{"formula": "Ba2SrRuSb2O6", "sg": "P-3m1, #164", "xc": "BLYP", "remark": "doubtful: it includes the strain energy of another functional's geometry", "formation energy referenced to the P-3m1 phases of Ba3RuSb2O6 and Sr3RuSb2O6 [meV per atom]": -4.506}